Computed values

With r²SCAN+rVV10 with HSE06 band edges, we obtain for R-3 MgTiO3(0001) on P63/mmc K3As(0001) a valence band offset E$_{v}$(MgTiO$_{3}$) − E$_{v}$(K$_{3}$As) of -4.09 eV and a conduction band offset E$_{c}$(MgTiO$_{3}$) − E$_{c}$(K$_{3}$As) of 0.45 eV.

With r²SCAN+rVV10 with HSE06 band edges, we obtain for P-3m1 SnSe2(0001) on Fm-3m Rb2PtCl6(111) a valence band offset E$_{v}$(SnSe$_{2}$) − E$_{v}$(Rb$_{2}$PtCl$_{6}$) of 0.99 eV and a conduction band offset E$_{c}$(SnSe$_{2}$) − E$_{c}$(Rb$_{2}$PtCl$_{6}$) of -0.75 eV.

With r²SCAN+rVV10 with HSE06 band edges, we obtain for cubic CdS(110) grown on MgTe$_{2}$O$_{5}$(001) a valence band offset E$_{v}$(CdS) − E$_{v}$(MgTe$_{2}$O$_{5}$) of -0.61 eV and a conduction band offset E$_{c}$(CdS) − E$_{c}$(MgTe$_{2}$O$_{5}$) of -1.77 eV.

Calculations on cubic CdSe(110) grown on ZnTe(110) with r²SCAN+rVV10 with HSE06 band edges yield a valence band offset E$_{v}$(CdSe) − E$_{v}$(ZnTe) of -0.82 eV. Experiment gives the interface of ZnTe with CdSe a valence band offset of 0.64 eV (in size).

Calculations on Cu$_{3}$TaS$_{4}$(110) grown on Sb$_{2}$Se$_{3}$(101) with r²SCAN+rVV10 with HSE06 band edges yield a valence band offset E$_{v}$(Cu$_{3}$TaS$_{4}$) − E$_{v}$(Sb$_{2}$Se$_{3}$) of 0.15 eV and a conduction band offset E$_{c}$(Cu$_{3}$TaS$_{4}$) − E$_{c}$(Sb$_{2}$Se$_{3}$) of 1.65 eV.

With r²SCAN+rVV10 with dielectric-dependent hybrid r²SCAN band edges, we obtain for AlGaAs$_{2}$(100) [zincblende (110)] grown on cubic CdS(110) (remark: not checked against measurements) a valence band offset E$_{v}$(AlGaAs$_{2}$) − E$_{v}$(CdS) of 1.45 eV and a conduction band offset E$_{c}$(AlGaAs$_{2}$) − E$_{c}$(CdS) of 0.71 eV.

With DFT-HSE06, we obtain for CuBr(100) grown on AlInP$_{2}$(001) [zincblende (100)], coincidence cell 4 (remark: this method missed its lab check) a valence band offset E$_{v}$(CuBr) − E$_{v}$(AlInP$_{2}$) of 0.29 eV and a conduction band offset E$_{c}$(CuBr) − E$_{c}$(AlInP$_{2}$) of 0.28 eV.

With r²SCAN+rVV10 with dielectric-dependent hybrid r²SCAN band edges, we obtain for AlGaAs$_{2}$(112) [zincblende (110)] grown on CdSiAs$_{2}$(110), coincidence cell 3 (remark: not checked against measurements) a valence band offset E$_{v}$(AlGaAs$_{2}$) − E$_{v}$(CdSiAs$_{2}$) of -0.11 eV and a conduction band offset E$_{c}$(AlGaAs$_{2}$) − E$_{c}$(CdSiAs$_{2}$) of 0.20 eV.

Calculations on Pnma TaVO5(100) on Pmc21 AlInN2(110) [wurtzite (10-10)] with r²SCAN+rVV10 with HSE06 band edges yield a valence band offset E$_{v}$(TaVO$_{5}$) − E$_{v}$(AlInN$_{2}$) of -2.60 eV and a conduction band offset E$_{c}$(TaVO$_{5}$) − E$_{c}$(AlInN$_{2}$) of -1.62 eV.

Calculations on cubic SrZrO$_{3}$(100) grown on tetragonal BaTiO$_{3}$(100) with r²SCAN+rVV10 with HSE06 band edges yield a valence band offset E$_{v}$(SrZrO$_{3}$) − E$_{v}$(BaTiO$_{3}$) of -0.16 eV and a conduction band offset E$_{c}$(SrZrO$_{3}$) − E$_{c}$(BaTiO$_{3}$) of 1.40 eV.

Calculations on CuAlTe$_{2}$(110) grown on AlInAs$_{2}$(100) [zincblende (110)], coincidence cell 3 with r²SCAN+rVV10 with HSE06 band edges (remark: this method missed its lab check) yield a valence band offset E$_{v}$(CuAlTe$_{2}$) − E$_{v}$(AlInAs$_{2}$) of 0.07 eV and a conduction band offset E$_{c}$(CuAlTe$_{2}$) − E$_{c}$(AlInAs$_{2}$) of 0.79 eV.

With r²SCAN+rVV10 with dielectric-dependent hybrid r²SCAN band edges, we obtain for F-43m AgI(110) on P-4m2 HgCdTe2(100) [zincblende (110)], fit 2 (remark: not checked against measurements) a valence band offset E$_{v}$(AgI) − E$_{v}$(HgCdTe$_{2}$) of -0.96 eV and a conduction band offset E$_{c}$(AgI) − E$_{c}$(HgCdTe$_{2}$) of 1.51 eV.